MnCoP4 (space group P2/m); r2SCAN; net magnetic moment μ 0.2 μB/atom
SnZn4Se5 (space group I-4, No. 82); MACE-MPA-0 (machine-learned potential); lowest ω_opt(Γ) (< 0 if imaginary) 42.53 cm-1